First-principles data

| Compound | Space group | System | Theory | Magnetic-ion character at the poorer band edge in DMFT, set to 0 if gapless or if a wide band determines the gap [%] |
|---|---|---|---|---|
| MnFeCo2 | Fm-3m | double counting: fixed, kelvin: 600 | PBEsol+DMFT at 600 K with a fixed double counting | 0.0 |